Simulation summary

At the HSE level, hexagonal Fe3Ti3As2P (P-6, hexagonal) shows a calculated band gap of 0.0 eV.

At the BEEF-vdW level, a (010)-oriented orthorhombic InLa2 surface (Pnma, orthorhombic) (film thickness 11.1 Å) shows a calculated band gap of 0.0 eV.

According to SOGGA, a (100)-oriented tetragonal MoTi2Ge2 surface (P4/mbm, tetragonal) (film thickness 13.2 Å) has a calculated band gap of 0.0 eV.

At the HSE level, orthorhombic ordered Na0.5Li0.5O (Cmcm, orthorhombic) shows a calculated band gap of 4.2 eV.

At the r²SCAN level, a (100) thin film of ordered In0.5Ga0.5N (~8 Å slab cut parallel to {11-20} of the hexagonal parent structure, with Sc occupying the outermost In sites) shows a calculated band gap of 1.6 eV.

According to r²SCAN, the (110) surface of Ti3NbFe2 (P4/mmm) (6.2 Å film) has a calculated band gap of 0.0 eV.

At the HSE12s level, monoclinic W2K2O7 (P2_1/c, monoclinic) shows a calculated band gap of 3.9 eV.

According to r²SCAN, a (100)-oriented tetragonal Pt4Co5 surface (I4/mmm, tetragonal) (film thickness 7.8 Å) has a calculated band gap of 0.0 eV.